Simulation summary

Crystal & Space group & System & Functional & Remark & Result \\
\hline
Hf5ZrC3N3 & Amm2 & neutral Zr-on-Hf antisite (next to 4 C and 2 N), 24-atom cell & r²SCAN & - & average nearest-neighbor outward relaxation at the defect site 0.018 Å; largest displacement of a host atom 0.024 Å \\
4H-CrBaO$_{3}$ & P6$_{3}$/mmc & neutral vacant Ba site ($\mathrm{Va_{Ba}}$) (site 1 of 2), 40-atom supercell, elemental reference states & GGA-PBEsol & not the ground state & defect formation enthalpy ΔH$_{f}$ 6.3 eV \\
MgLa2SiO6 & I4/m & (100) surface, 8.0 Å film & r²SCAN & - & electron affinity (EA) 2.0 eV \\
Tl$_{4}$CsI$_{5}$ & Immm & (001) face, 12.5 Å thick film & PET-OMat-S (machine-learned potential) & - & surface energy σ 0.1 J m-2 \\
NiCoCa$_{2}$O$_{2}$ & I$\bar{4}$2m & - & GGA-PBEsol & - & formation energy from the elements -1.4 eV per atom \\
ZnRu$_{5}$Ta$_{4}$ & P4/mmm & (110) face, 4.5 Å thick film & GGA-PBEsol & - & surface energy σ 2.3 J m-2 \\
Au$_{2}$InSb & P$\bar{6}$m2 & - & MACE-MPA-0 (machine-learned potential) & - & bulk modulus B$_{0}$ 75 GPa \\
Sn$_{3}$FeLa & I4mm & Co incorporated on the Fe sublattice ($\mathrm{Co_{Fe}}$), substitution level 1/5 & HSE & - & substitution energy E$_{sub}$ -1.5 eV \\
rubidium potassium arsenide Rb$_{2}$KAs & Cmcm, #63 & - & r²SCAN & - & average volume per atom 41 A^3/atom \\
CoIrTiSi & F$\bar{4}$3m & Ge incorporated on the Si sublattice ($\mathrm{Ge_{Si}}$), substitution level 1/8 & r²SCAN & not the ground state & a 5.944 Å; average distance from the dopant site to its 8 nearest neighbors 2.611 Å; per-atom volume change ΔV/V$_{0}$ 0.561 % \\
NaBC & P63/mmc & Sr substituting for Na, 7.14% Sr & GGA-PBEsol & doubtful: the moment doesn't fit the electron count, so bands are partly filled on this k-mesh & M$_{tot}$ per cell 0.528 μB; largest local magnetic moment (spin contribution) 0.049 μB \\
BiSrBS$_{4}$ & C2/m & (001) face, 14.6 Å thick film & GGA-PBEsol & - & electron affinity (EA) 4.1 eV \\